Simulation summary

## La3TeS2 (P-3m1)
HSE06 hybrid DFT results
calculated band gap: 0.00 eV

## AlBP2 (P3m1)
SCAN0 results
calculated band gap: 2.06 eV

## Sr2Pd3 (Immm)
HSE06 hybrid DFT results
calculated band gap: 0.00 eV

## Ga₂TiZr₃ (#42), lattice fixed to that of HfZr₃Ga₂
TASK results
calculated band gap: 0.00 eV

## AlGaTe₅ (#82)
TM results
calculated band gap: 1.30 eV

## SnHg2TeSSe (P21), at 1 GPa
HSE06 hybrid DFT results
calculated band gap: 0.62 eV

## O₄WZn (#13), uniaxial strain ε = -1.2% along [001]
DD-r²SCANH results
calculated band gap: 5.03 eV

## AsPdZn (#216)
HSE06 hybrid DFT results
calculated band gap: 0.00 eV